{"formula": "Sc4AsS2", "sg": "P2_1/m", "case": "Ge at the As position (Ge_As), site fraction 1/4", "xc": "HSE06", "mean density of states in a window of roughly ±0.4 eV centred on E_F [states/eV per atom]": 0.427}
{"formula": "HfZrCTe", "sg": "P6_3mc", "case": "neutral interstitial H (H_i), 32-site supercell", "xc": "r2SCAN+SOC", "mean density of states in a window of roughly ±0.4 eV centred on E_F [states/eV per atom]": 0.265}
{"formula": "InSn2Sb3", "sg": "I4/mmm", "case": "Te at the Sb position (Te_Sb) (next to 1 In and 5 Sn), site fraction 1/15", "xc": "v2-sregTM", "mean density of states in a window of roughly ±0.4 eV centred on E_F [states/eV per atom]": 0.466}
{"formula": "V6Pd3NiAg2", "sg": "C2/m", "xc": "r2SCAN+rVV10", "mean density of states in a window of roughly ±0.4 eV centred on E_F [states/eV per atom]": 0.953, "ΔE_mix vs. P4/mmm V2PdAg and P4/mmm V2PdNi [meV per atom]": 8.778}
{"formula": "Mo7Ni", "sg": "Im-3m", "case": "neutral vacant Mo site (Va_Mo) (next to 8 Mo), 32-site supercell", "xc": "HSE06", "remark": "doubtful: the average over energy may be far from the value at the Fermi level itself, and can even change the other way", "mean density of states in a window of roughly ±0.4 eV centred on E_F [states/eV per atom]": 0.610}
{"formula": "Sn5Ge7", "sg": "Cm", "case": "Si at the Ge position (Si_Ge) (site 2 of 7), 7.14% Si doping", "xc": "PBEsol+SOC", "mean density of states in a window of roughly ±0.4 eV centred on E_F [states/eV per atom]": 0.114}
{"formula": "V6Cu3Ag", "sg": "Amm2", "xc": "r2SCAN", "mean density of states in a window of roughly ±0.4 eV centred on E_F [states/eV per atom]": 0.754, "ΔE_mix vs. I4/mmm V3Cu2 and I4/mmm V3Ag2 [meV per atom]": 29.66}
{"formula": "Ta2Ir3Al3", "sg": "P-4m2", "xc": "SOGGA", "mean density of states in a window of roughly ±0.4 eV centred on E_F [states/eV per atom]": 0.641}